First-principles data

* HfTaNb2S8 (space group C2/m), atomically thin sheet, 2 layers: rev-vdW-DF2 WF 5.67 eV
* ZrAu (space group P4/mmm), (110) face, 10.7 Å film: LDA DOS near EF (about ±0.2 eV) 1.253 states/eV per atom
* FeCo4Ni2 (space group R3m): MACE-MPA-0 (machine-learned potential) bulk elastic modulus 178 GPa
* Sc6MnGa5 (space group Immm), (001) face, 13.9 Å film: r2SCAN DOS near EF (about ±0.2 eV) 0.381 states/eV per atom
* YZr2Ni9 (space group R-3m): SevenNet-l3i5 (machine-learned potential) volume per atom 13.8 Å^3/atom
* SnGeTe2 (space group Pmc21), sheet, 2 layers: r2SCAN+rVV10 (remark: doubtful: the cells may differ in a second way, such as a distortion that only some of them made, so their differences needn't come from the stated change) ionization energy 3.92 eV
* GaB4As5 (space group Imm2), (100) face, 6.9 Å film: r2SCAN surface energy σ 1.12 J m-2
* Nb2Mn2Ru2AlGa (space group P-4m2): PBEsol+DMFT largest long-lived d-shell local moment in the paramagnetic state 1.135 μB, maximum short-time (τ = 0) d-shell moment 2.192 μB, quasiparticle mass renormalization 1.873